## NiCuAl (#107)
MACE-MPA-0 (machine-learned potential) results
formation energy: -0.36 eV per atom

## MoWRu6Ge8 (#146)
r2SCAN results
formation energy: -0.16 eV per atom

## Cs3RbBa4As2Sb2 (I4mm)
vdW-DF3-opt2 results
remark: doubtful: it includes the strain energy of another functional's geometry
formation energy: -0.79 eV per atom

## Au12Cu3Zn (#123)
r²SCAN-L results
remark: doubtful: it includes the strain energy of another functional's geometry
formation energy: -0.02 eV per atom

## CoNi3Pt4Se16 (#1)
HSE06 results
remark: doubtful: it includes the strain energy of another functional's geometry
formation energy: -0.39 eV per atom

## CaZnPH (#166)
r2SCAN results
formation energy: -0.83 eV per atom

## AuPS2 (Pm), sheet, 1 layer
LDA results
formation energy: -0.08 eV per atom

## VCrRuGa (F-43m)
r2SCAN results
remark: doubtful: it includes the strain energy of another functional's geometry
formation energy: -0.34 eV per atom